Computed values

At the PBE+D3(BJ) level, Re substituting for Mo (next to 6 Te) in MoSTe [P-3m1] (8.33% Re) (remark: doubtful) shows a total magnetization of the cell of 0.079 Bohr magnetons and a largest local magnetic moment (spin contribution) of 0.018 Bohr magnetons. According to GGA-PBE, neutral antimony on the magnesium site in SrMg2Sb2 [#164] (30-site supercell) has a total magnetization of the cell of 1 Bohr magnetons and a largest local magnetic moment (spin contribution) of 0.137 Bohr magnetons. At the GGA-PBEsol level, Sn substituting for Ta in Ba2LaTaO6 [R-3] (1 in 4) shows a total magnetization of the cell of 1 Bohr magnetons and a largest local magnetic moment (spin contribution) of 0.100 Bohr magnetons. At the LDA (VWN) level, a neutral Al vacancy in ScInAlN3 [P3m1] (24-atom cell) (remark: doubtful: the moment doesn't fit the electron count, so bands are partly filled on this k-mesh) shows a total magnetization of the cell of 1.176 Bohr magnetons and a largest local magnetic moment (spin contribution) of 0.233 Bohr magnetons. At the TPSS level, a tin-on-antimony substitution in half-Heusler TiCoSb (substitution level 1/8) (remark: doubtful) shows a total magnetization of the cell of 0.002 Bohr magnetons and a largest local magnetic moment (spin contribution) of 0.000 Bohr magnetons. At the GGA-PBE level, Cd substituting for Al in alpha-RbAlF4 [P4/mbm] (1 in 4) shows a total magnetization of the cell of 1 Bohr magnetons and a largest local magnetic moment (spin contribution) of 0.197 Bohr magnetons. At the LDA level, a neutral iodine-site vacancy (site 1 of 2) in Ge3Br2I4 [#164] (36-site supercell) (remark: doubtful: the moment doesn't fit the electron count, so bands are partly filled on this k-mesh) shows a total magnetization of the cell of 0.789 Bohr magnetons and a largest local magnetic moment (spin contribution) of 0.208 Bohr magnetons. According to PBE+D3(BJ), neutral sulfur on the molybdenum site (next to 3 S and 3 Se) in ordered MoS0.5Se1.5 [#156] (24-site supercell) (remark: doubtful: the moment doesn't fit the electron count, so bands are partly filled on this k-mesh) has a total magnetization of the cell of 0.687 Bohr magnetons and a largest local magnetic moment (spin contribution) of 0.089 Bohr magnetons. According to GGA-PBE, Bi substituting for S (next to 3 Cd and 1 Mg) in MgCdS2 [R3m] (1 in 14) has a total magnetization of the cell of 0.998 Bohr magnetons and a largest local magnetic moment (spin contribution) of 0.270 Bohr magnetons. At the AM05+U level, a chlorine-on-oxygen substitution (4-fold site) in SrPbTi2O6 [#99] (8.33% Cl-doped) shows a total magnetization of the cell of 1 Bohr magnetons and a largest local magnetic moment (spin contribution) of 0.844 Bohr magnetons. According to SCAN, a beryllium-on-aluminum substitution (site 2 of 2) in Ga4Al2SbAs5 [#156] (25% Be-doped) (remark: doubtful) has a total magnetization of the cell of 0.333 Bohr magnetons and a largest local magnetic moment (spin contribution) of 0.055 Bohr magnetons. According to GGA-PBE, a nitrogen-on-oxygen substitution in rutile-type SiO2 ((001)-oriented, in-plane biaxial strain of -3.6%, 1 of 16 sites doped) has a total magnetization of the cell of 1 Bohr magnetons. At the mBJ level, a neutral silicon-site vacancy in ordered Sn0.5Si0.5O2 [#65] (+1.5% biaxial strain in the (010) plane ({110} in the parent tetragonal cell), 24-atom supercell) shows a total magnetization of the cell of 4 Bohr magnetons and a largest local magnetic moment (spin contribution) of 0.605 Bohr magnetons. At the r²SCAN level, a neutral nitrogen-site vacancy in SD-Li2PNO2 (48-site supercell) shows a total magnetization of the cell of 1 Bohr magnetons and a largest local magnetic moment (spin contribution) of 0.081 Bohr magnetons. According to r²SCAN, a nitrogen-on-oxygen substitution in antiperovskite Li3OCl (substitution level 1/8) has a total magnetization of the cell of 1 Bohr magnetons and a largest local magnetic moment (spin contribution) of 0.560 Bohr magnetons. At the revTPSS level, a phosphorus-on-oxygen substitution (site 2 of 2) in CdZnSiO4 [#24] (substitution level 1/16) shows a total magnetization of the cell of 1 Bohr magnetons and a largest local magnetic moment (spin contribution) of 0.336 Bohr magnetons. According to GGA-PBEsol, a lead-on-indium substitution in 2H-CuInO2 [#194] (substitution level 1/8) (remark: doubtful) has a total magnetization of the cell of 0.107 Bohr magnetons and a largest local magnetic moment (spin contribution) of 0.018 Bohr magnetons. According to revTPSS, a magnesium-on-aluminum substitution (site 2 of 2) in ordered Ga0.5Al0.5N [#156] (substitution level 1/8) (remark: doubtful: the moment doesn't fit the electron count, so bands are partly filled on this k-mesh) has a total magnetization of the cell of 0.680 Bohr magnetons and a largest local magnetic moment (spin contribution) of 0.130 Bohr magnetons. According to GGA-PBE, a neutral H interstitial in w-BN [P63mc] (36-atom cell) has a total magnetization of the cell of 1 Bohr magnetons and a largest local magnetic moment (spin contribution) of 0.614 Bohr magnetons. At the GGA-PBE level, a neutral aluminum-site vacancy (site 2 of 3) in Al3BP4 [#8] (32-site supercell) (remark: doubtful: the cell, or its vacuum, may be too small for this result) shows a total magnetization of the cell of 0.969 Bohr magnetons and a largest local magnetic moment (spin contribution) of 0.172 Bohr magnetons. At the SCAN level, a neutral sodium-site vacancy in NaFeO2 [#12] (32-site supercell) shows a total magnetization of the cell of 3 Bohr magnetons and a largest local magnetic moment (spin contribution) of 4.086 Bohr magnetons. At the HSE06 level, a neutral aluminum-site vacancy (site 4 of 4) in ordered In0.2Al0.8Sb [#1] (30-site supercell) (remark: doubtful) shows a total magnetization of the cell of 0.500 Bohr magnetons and a largest local magnetic moment (spin contribution) of 0.058 Bohr magnetons. At the GGA-PBEsol level, a neutral copper-site vacancy in Na2Cu2TeO6 [#12] (33-site supercell) shows a total magnetization of the cell of 1 Bohr magnetons and a largest local magnetic moment (spin contribution) of 0.519 Bohr magnetons. According to GGA-PBEsol, N substituting for O (next to 2 Ta) in K2TaSbO6 [P4/mmm] (3.33% N) has a total magnetization of the cell of 1 Bohr magnetons and a largest local magnetic moment (spin contribution) of 0.512 Bohr magnetons.